When the loss of one H atom from adsorbed NHNH to the Ir(100) surface, leaving NHN* and H* is calculated with harmonic transition-state theory on optB88-vdW//rev-vdW-DF2 (remark: the same calculation in rev-vdW-DF2 missed its lab check on barriers), the log10 of the forward rate constant in s⁻¹ at 200 °C is 2.5, the log10 of the forward rate constant in s⁻¹ at 300 °C is 4.4, the log10 of the forward rate constant in s⁻¹ at 400 °C is 5.8, the log10 of the backward rate constant in site⁻¹ s⁻¹ at 300 °C and unit coverages is 4.0 and the log10 of the reactive sticking coefficient at 300 °C is 0.0.

When the reaction Zr(C2H5)F3* → Zr(C2H4)F3* + H* on Al-terminated D023-ZrAl3(110) is calculated with harmonic transition-state theory on RPBE//rev-vdW-DF2 (remark: the barrier may be too low, as DFT didn't follow the whole path), the log10 of the forward rate constant in s⁻¹ at 200 °C is 9.1, the log10 of the forward rate constant in s⁻¹ at 300 °C is 9.7, the log10 of the forward rate constant in s⁻¹ at 400 °C is 10.2 and the log10 of the backward rate constant in site⁻¹ s⁻¹ at 300 °C and unit coverages is 10.3.